Calculated properties

ωB97M-V//ωB97X-D3(BJ) gives gaseous TaO(OMe) (name: methoxooxotantalum) (remark: spin-contaminated) a Ta 6s character of the vertically ionized orbital of 60 %, a Ta 5d character of the vertically ionized orbital of 31 %, a residual weight of the vertically ionized orbital after projecting out the occupied free-atom shells of 6 % and a root-mean-square (RMS) radius of the orbital from which the electron is removed in vertical ionization of 1.7 Å.
ωB97M-V//ωB97X-D3(BJ) predicts that gaseous Ta(NH2)2 (name: diamidotantalum) has a Ta 6s character of the vertically ionized orbital of 60 %, a Ta 5d character of the vertically ionized orbital of 34 % and a root-mean-square (RMS) radius of the orbital from which the electron is removed in vertical ionization of 1.8 Å.